First-principles data

At the r2SCAN+rVV10 level, an unsupported (011) nanosheet comprising 5 cationic layers of orthorhombic Pca21-Hf0.5Zr0.5O2 ([001] polar axis, Hf and Zr on alternating atomic planes, pristine surfaces) (remark: this method missed its lab check; it may have no barrier to the lower form; only metastable) shows a change from the bulk in the spacing between cation layers 1 and 2 (counted from the polarization's positive face) of -22.2 %, a change from the bulk in the spacing between cation layers 2 and 3 (counted from the polarization's positive face) of 10.0 %, a change from the bulk in the spacing between cation layers 3 and 4 (counted from the polarization's positive face) of 4.7 % and a change from the bulk in the spacing between cation layers 4 and 5 (counted from the polarization's positive face) of -13.0 %.